Simulation summary

* LaThNi2Cu2 in Imm2, (011) surface: RPBE barrier to splitting gaseous NH3 in RPBE 0.27 eV, barrier to splitting adsorbed NH3 in RPBE 0.81 eV, transition-state energy for splitting NH3 in RPBE 0.27 eV, adsorption energy of whole NH3 in RPBE -0.54 eV, energy of NH3's fragments side by side in RPBE -1.15 eV